Calculated properties

Crystal, Symmetry, Functional, Result
C₃Ti₂V₂, C2/m, PBEsol, formation energy from the elements -0.8 eV/atom
Cd₂O₃Zn, Cmc2₁, "the study of doping limits (r²SCAN, against HSE06's band edges)", "p-type doping limit relative to the valence band maximum 0.29 eV; EC − EF at the n-type doping limit -2.15 eV; lower of the two doping limits, each measured into the gap from its band edge -2.15 eV"
O₄₀SiSr₂₄Ti₇, I4̄m2, r²SCANh, formation energy from the elements -3.2 eV/atom
Se₂Te, C2, G0W0 from r²SCAN (with r²SCAN's spin-orbit coupling added), calculated minimum direct band gap (G0W0+SOC) 1.13 eV; calculated energy of the minimum direct gap above Eg in G₀W₀ with SO coupling 0.05 eV